Calculated properties

According to r2SCAN+D3(BJ), the (11-20) surface plane of GeHfO3 (space group R3m) (8.6 Å thick) has an ionization potential (IP) of 6.10 eV. According to GGA-PBEsol, a sheet of WMoSSe3 (space group P21/m) (1 layer) (remark: doubtful) has an ionization potential (IP) of 5.58 eV. At the HSE level, a film, in (001) orientation, of ordered Sc0.5Al0.5N (thickness ≈ 8 Å, indexed as {100} in the underlying cubic cell, In substituted for the outermost Sc) shows an ionization potential (IP) of 3.49 eV. At the BLYP level, the (001) surface plane of GaYF6 (space group Fm-3m) (8.1 Å thick) shows an ionization potential (IP) of 8.59 eV. According to GGA-PBEsol, the (11-20) surface plane of ordered Mg0.5Cd0.5S0.5Se0.5 (space group P3m1) (4.2 Å thick) has an ionization potential (IP) of 6.32 eV. According to r2SCAN+D3(BJ), a 2D slab of ordered MoS0.5SeTe0.5 (space group Cm) (thickness of 3 layers) (remark: doubtful) has an ionization potential (IP) of 4.46 eV. According to DFT-LDA, the (010) surface plane of ordered In0.8Al0.2P0.4As0.6 (space group Cm) (4.2 Å thick) has an ionization potential (IP) of 5.49 eV. At the r²SCAN level, the (11-20) surface plane of CdPb2STe2 (space group P-3m1) (10.8 Å thick) shows an ionization potential (IP) of 4.90 eV. At the HSE level, the (010) surface plane of laurionite-type SrHOI (10.5 Å thick) shows an ionization potential (IP) of 5.88 eV. At the HISS+SOC level, the (110) surface plane of InLaPo2 (space group Amm2) (9.7 Å thick) shows an ionization potential (IP) of 3.76 eV. According to GGA-PBEsol, the (11-20) surface of Pb4SnS5 (space group R-3m) (6.2 Å film) has an ionization potential (IP) of 4.29 eV. According to PBEsol+D3(BJ), the (100) surface plane of ordered CuIn0.5Al0.5Te2 (space group I-4) (15.2 Å thick) has an ionization potential (IP) of 4.68 eV. According to N12, the (010) surface plane of Na2CN2 (space group C2/m) (9.9 Å thick) has an ionization potential (IP) of 4.08 eV. According to r2SCAN+D3(BJ), the (11-20) surface plane of lithium niobate-type TiMgO3 (5.1 Å thick) has an ionization potential (IP) of 6.99 eV. According to HSE06+D3, a 2D slab of ScSiTe3 (space group P-31m) (1 monolayer) has an ionization potential (IP) of 5.83 eV. At the HISS level, the (100) surface plane of ordered In0.4Ga0.6As0.4Sb0.6 (space group Imm2) (8.6 Å thick) shows an ionization potential (IP) of 5.12 eV.